{"formula": "Pb5S4Se", "sg": "C2/m", "xc": "PBE", "lowest ω_opt(Γ) (< 0 if imaginary) [cm-1]": 31.64}
{"formula": "LuIn3", "sg": "Pm-3m", "xc": "PET-OMAD-S (machine-learned potential)", "E_f [eV/atom]": -0.37}
{"formula": "hcp In", "sg": "P63/mmc", "case": "Cd substituting for In, 6.25% Cd", "xc": "WC", "DOS near E_F (about ±0.4 eV) [states/eV per atom]": 0.440}
{"formula": "Al3 Ni2", "case": "slab model of the (0001) surface, about 10 Å thick, with In for the outermost Al", "xc": "PBEsol", "work function [eV]": 3.99}
{"formula": "Co1 O1 Pt1 Se1 (11-20) surface", "sg": "R3m, rhombohedral", "case": "6.1 Å film", "xc": "PET-MAD-S 1.6 (machine-learned potential)", "γ_surf [J/m2]": 0.98}
{"formula": "O4 W1 Zn1", "sg": "C2/c, monoclinic", "case": "two-dimensional structure, 2 layers", "xc": "HSE06@PBE", "computed direct gap E_g,dir [eV]": 5.410}
{"formula": "Ga2 S1 Se1", "case": "neutral sulfur monovacancy (VS) in a sheet, 32-atom cell", "xc": "HSE06", "computed largest energy gap near the Fermi level [eV]": 1.615, "computed highest occupied to lowest unoccupied eigenvalue gap [eV]": 1.615}
{"formula": "Al1 Co1 W1 (0001) surface", "sg": "P3_112, trigonal", "case": "10.7 Å film", "xc": "PBEsol", "DOS near E_F (about ±0.2 eV) [states/eV per atom]": 0.654}